Q: What does r²SCAN give for Cs2SiBrI5 (I4mm)?
A: The CBM effective mass is 0.35 m0.